Formula	Symmetry	Theory	Result
CdZnTeSe	R3m	r2SCAN+rVV10 and r2SCAN	electron Frohlich coupling 0.302; electron polaron binding 7.2 meV; electron polaron mass 0.095 m_e; hole Frohlich coupling 0.695; hole polaron binding 17 meV; hole polaron mass 0.61 m_e
Li₂CN₂	I4/mmm	r2SCAN	electron Frohlich coupling 2.11; electron polaron binding 185 meV; electron polaron mass 1.2 m_e; hole Frohlich coupling 3.05; hole polaron binding 256 meV; hole polaron mass 2.9 m_e
Lu₇YO₁₂	I2₁2₁2₁	r2SCAN	electron Frohlich coupling 1.70; electron polaron binding 122 meV; electron polaron mass 0.63 m_e; hole Frohlich coupling 4.52; hole polaron binding 339 meV; hole polaron mass 11 m_e
Ba₃Y₂O₆	I4/mmm	r2SCAN	electron Frohlich coupling 6.14; hole Frohlich coupling 6.41; mean longitudinal polar phonon 41 meV
Cu4HfS4	I-42m	r2SCAN	electron Frohlich coupling 0.367; electron polaron binding 10 meV; electron polaron mass 0.56 m_e; hole Frohlich coupling 0.757; hole polaron binding 21 meV; hole polaron mass 3.2 m_e
BiScO₄	P2/c	r2SCAN	electron Frohlich coupling 1.21; electron polaron binding 85 meV; electron polaron mass 0.53 m_e; mean longitudinal polar phonon 69 meV
Na₂AgSb	Cmcm	r2SCAN+rVV10 and r2SCAN	electron Frohlich coupling 0.619; electron polaron binding 12 meV; electron polaron mass 0.43 m_e; hole Frohlich coupling 0.632; hole polaron binding 12 meV; hole polaron mass 0.50 m_e
ZnMoN₂	P6₃/mmc	r2SCAN	electron Frohlich coupling 0.667; electron polaron binding 21 meV; electron polaron mass 0.60 m_e; hole Frohlich coupling 0.812; hole polaron binding 26 meV; hole polaron mass 0.92 m_e
La2Mo2O9	P1	r2SCAN	electron Frohlich coupling 7.90; mean longitudinal polar phonon 51 meV
Na2ZrSe3	C2/m	r2SCAN	electron Frohlich coupling 1.87; electron polaron binding 56 meV; electron polaron mass 1.0 m_e; hole Frohlich coupling 1.82; hole polaron binding 54 meV; hole polaron mass 0.85 m_e
CsTa(PO4)2	C2/m	r2SCAN	electron Frohlich coupling 5.40; electron polaron binding 333 meV; hole Frohlich coupling 11.5; mean longitudinal polar phonon 60 meV
α-MgH₂	P4₂/mnm	r2SCAN	electron Frohlich coupling 1.24; electron polaron binding 176 meV; electron polaron mass 0.64 m_e; hole Frohlich coupling 2.73; hole polaron binding 400 meV; mean longitudinal polar phonon 140 meV